When Mo(HN(CH3)2)(N(CH3)2)3(NH) adsorbed on Mo/N-terminated β-Mo2N(001) is calculated with rev-vdW-DF2, the shortest Mo-Mo bond length at the adsorbate/surface interface is 2.84 Å, the minimum adsorbate–surface N–Mo distance is 1.99 Å, the r$_{max}$(Mo–N), adsorbate-internal bonds is 2.40 Å and the r$_{max}$(C–N), adsorbate-internal bonds is 1.48 Å.
When MoOBr$_{3}$ adsorbed on the Mo(111) surface is calculated with rev-vdW-DF2 (remark: some starts fell apart, so it may be short-lived), the shortest Mo-Mo bond length at the adsorbate/surface interface is 2.42 Å, the minimum adsorbate–surface Br–Mo distance is 2.57 Å, the minimum adsorbate–surface O–Mo distance is 2.04 Å, the r$_{max}$(Mo–Br), adsorbate-internal bonds is 2.84 Å and the adsorbate Mo–O bond length is 2.02 Å.